Simulation summary

compound; symmetry; system; method; remark; surface energy σ [J m-2]
CoAl3; P-3m1; (10-10) surface plane, slab thickness = 14.6 Å; SevenNet-l3i5 (machine-learned potential); -; 1.0
Ge5SSe3Te; R3m; (11-20) surface, 7.9 Å film; r2SCAN meta-GGA; -; 0.2
In3GaAs2Sb2; C2/m; (100) surface, 13.4 Å film; DFT (PBEsol); -; 0.5
Ca2Al3; Fdd2; (100) surface plane, slab thickness = 5.1 Å; DFT-LDA; doubtful: it includes the strain energy of another functional's geometry; 1.0
YZrBi; P4/nmm; (100) surface, 8.6 Å film; N12; doubtful: it includes the strain energy of another functional's geometry; 1.4
Pt3Cu2; P4/m; (110) surface plane, slab thickness = 17.2 Å; BEEF-vdW; doubtful: it includes the strain energy of another functional's geometry; 1.8
YGe; Pnma; (100) surface plane, slab thickness = 3.9 Å; r²SCAN+rVV10; doubtful: it includes the strain energy of another functional's geometry; 1.8
BaSrCrO4; P21/m; (100) surface plane, slab thickness = 11.1 Å; HSE06 hybrid DFT; -; 0.6
Hg2SeTe; Pmn21; (110) surface plane, slab thickness = 12.0 Å; PET-OMat-S (machine-learned potential); -; 0.2
Y3AgZn2; P4/mmm; (110) surface plane, slab thickness = 10.0 Å; vdW-DF2; doubtful: it includes the strain energy of another functional's geometry; 0.9
Ca2AsI; R-3m; (11-20) surface plane, slab thickness = 6.5 Å; CHGNet 0.3.0+D3(BJ) (machine-learned potential); -; 0.8
Hf3Ti2N5; I4/mmm; (001) surface plane, slab thickness = 11.0 Å; DFT (PBEsol); -; 1.4
HgZnSSe; Pm; (010) surface plane, slab thickness = 10.1 Å; vdW-DF2; doubtful: it includes the strain energy of another functional's geometry; 0.2
LaPtGe3; P2/m; (100) surface plane, slab thickness = 12.7 Å; r2SCAN meta-GGA; -; 1.1
Pb4CdS3Se2; R3m; (11-20) surface, 8.3 Å film; HSE06 hybrid DFT; -; 0.2
HfTi2N; Cmmm; (100) surface plane, slab thickness = 11.4 Å; HSE06 hybrid DFT; doubtful: it includes the strain energy of another functional's geometry; 2.1
Ca6Pd2Ge; P-62m; (10-10) surface plane, slab thickness = 20.1 Å; DFT (PBEsol); -; 0.6
Pt2Cu; I4/mmm; (001) surface plane, slab thickness = 16.7 Å; PET-OMat-S (machine-learned potential); -; 1.8
Rb2TeCl2Br4; I4/m; (101) surface plane, slab thickness = 18.3 Å; r2SCAN meta-GGA; doubtful: the cells may differ in a second way, such as a distortion that only some of them made, so their differences needn't come from the stated change; 0.1
LaNiBi; F-43m; (110) surface plane, slab thickness = 4.7 Å; r2SCAN meta-GGA; -; 0.8
CaCu2Al; R3m; (11-20) surface plane, slab thickness = 6.3 Å; HSE06 hybrid DFT; doubtful: it includes the strain energy of another functional's geometry; 1.0
CaTl2Br4; C2/m; (100) surface plane, slab thickness = 12.2 Å; r²SCAN+SOC; doubtful: it includes the strain energy of another functional's geometry; 0.1
TaPt2Si3; Pmc21; (010) surface, 9.3 Å film; MACE-MPA-0 (machine-learned potential); -; 2.3
YPt2In; P21/m; (010) surface plane, slab thickness = 4.4 Å; r²SCAN+SOC; doubtful: it includes the strain energy of another functional's geometry; 1.2
GaTaO4; C2/m; (001) surface plane, slab thickness = 19.1 Å; r2SCAN meta-GGA; -; 0.6
monoclinic HfO2; -; (110) surface plane, slab thickness = 3.6 Å; TM; doubtful: it includes the strain energy of another functional's geometry; 1.4
Hf3ZrCN2; R3m; (11-20) surface plane, slab thickness = 6.4 Å; DFT (PBEsol); -; 2.7
Ag8Cu; P-1; (001) surface plane, slab thickness = 18.3 Å; DFT (PBEsol); -; 1.2
Zn2GaNO2; Cmc21; (100) surface plane, slab thickness = 14.4 Å; HISS; doubtful: it includes the strain energy of another functional's geometry; 0.9
ZnBr2; I-42d; (110) surface plane, slab thickness = 10.2 Å; PET-OMAD-S (machine-learned potential); -; 0.2
In5AlAs6; P31m; (10-10) surface plane, slab thickness = 12.7 Å; r2SCAN meta-GGA; -; 0.5
Zn3S2Te; P63mc; (10-10) surface plane, slab thickness = 6.8 Å; DFT (PBEsol); -; 0.6